1. α-cristobalite SiO2(101) with 4.9 Q³ silanols/nm², C atom (in C8H26N4Zr; bonded to 3 H and N; one of 8 alike) of reacted Zr(NMe2)4 (turned into C8H26N4Zr (with H2 from the slab, on O)), 0.61 nm⁻² coverage: HSE06 ΔSCF on r2SCAN+rVV10 geometries (remark: its lab check passed, but had no case like this; other products may be lower) EB(C 1s) (adsorbate-free surface E_vac = 0, calibrated to one experimental line) 291.39 eV
2. monoclinic HfO2(-111) hydroxylated to 2.3 bridged and 2.3 terminal OH groups/nm², C atom (bonded to 3 H and N; one of 6 alike) of intact adsorbed ZrCp(NMe2)3, 0.76 nm⁻² coverage: PBEsol ΔSCF on r2SCAN+rVV10 geometries (remark: its lab check passed, but had no case like this) EB(C 1s) (adsorbate-free surface E_vac = 0, calibrated to one experimental line) 290.82 eV